DFT results

When the reaction Ru(tmm)(CO)3 → Ru(tmm)(CO)2* + CO* (Ru(tmm)(CO)3 = tricarbonyl(trimethylenemethane)ruthenium) at a full inhibitor layer of benzenethiol (bound by PhSH → C6H5S* + ½ H2; 1.9 per nm²), less one molecule per cell, on bare (0001) face of ruthenium (10 Pa gas pressure, 1.57 nm² cell) is calculated with transition-state theory on rev-vdW-DF2//r²SCAN+rVV10 (remark: not checked against measurements; an unconfirmed saddle; the inhibitors move aside, over an unknown barrier; the product can fall back, so it assumes a further step that takes 1 s; with estimated vibrations), the log10 of the net rate per site in s⁻¹ at 150 °C, ignoring competing reactions is 2.6, the log10 of the net rate per site in s⁻¹ at 250 °C, ignoring competing reactions is 2.1 and the log10 of the net rate per site in s⁻¹ at 350 °C, ignoring competing reactions is 1.8.
When the reaction Mo(C6H6)2 → C12H11Mo* + H* (by C-H scission) at a full inhibitor layer of butanethiol (bound by BuSH → C4H9S* + ½ H2; 6.1 per nm²) on bare W(110) (1.48 nm² cell) is calculated with r²SCAN+rVV10 (remark: not checked against measurements; a structure isn't fully relaxed; from a constrained structure, not a true saddle; the inhibitors move aside, over an unknown barrier), the ΔETS (vs. separated reactants) is 6.13 eV and the shift of the transition-state energy by the inhibitor, inhibited less uninhibited surface, each at its best site is 9.97 eV.